Simulation summary

PBEsol on HSE06 geometries gives an Au atom occupying a Si lattice site in 3C-carborundum (space group F4̄3m) (3C polytype, charge 0, spin 3/2, about Td symmetry, nucleus: C with 4 Si at 1.88 to 1.89 Å, 4.78 Å from the atom with the most spin, mean of 12 alike) a carbon-13 contact hyperfine coupling of 5.30 MHz, a ¹³C anisotropic hyperfine parameter b (A∥ = a + 2b) of 1.39 MHz and a net spin within the atom's Voronoi cell of 0.038 electrons. HSE06 hybrid DFT predicts that a Zr atom occupying an Al lattice site neighboring a C atom occupying a N lattice site in aluminium nitride (charge +1, spin 1/2, about C3v symmetry, nucleus: C with 3 Al at 1.97 Å and 1 Zr at 2.10 Å, part of the defect and with the most spin) has a carbon-13 contact hyperfine coupling of 49.2 MHz, a ¹³C anisotropic hyperfine parameter b (A∥ = a + 2b) of 59.5 MHz, a net spin within the atom's Voronoi cell of 0.654 electrons, a s contribution to the site's PAW-sphere spin magnetisation of 0.018 electrons and a p-orbital spin population in the atom's PAW sphere of 0.338 electrons. r²SCAN on HSE06 geometries gives a substitutional Sn dopant neighboring a substitutional N dopant in carbon (space group Fd3̄m) (charge 0, spin 1/2, about Cs symmetry, nucleus: C with 3 C at 1.49 to 1.50 Å, with the most spin) (remark: in a test radical the isotropic part was over 25% off the all-electron value) a carbon-13 contact hyperfine coupling of 211 MHz and a ¹³C anisotropic hyperfine parameter b (A∥ = a + 2b) of 68.9 MHz. r²SCAN on HSE06 geometries gives a La atom occupying an Al lattice site neighboring a C atom occupying an O lattice site in alpha-aluminum(III) oxide (space group R3̄c) (charge +1, spin 1/2, about C1 symmetry, nucleus: C with 1 O at 1.45 Å, 3 Al at 1.94 to 2.26 Å and 1 La at 2.38 Å, part of the defect and with the most spin) (remark: this charge is never the stable one; in a test radical the isotropic part was over 25% off the all-electron value) a carbon-13 contact hyperfine coupling of 109 MHz and a ¹³C anisotropic hyperfine parameter b (A∥ = a + 2b) of 65.2 MHz.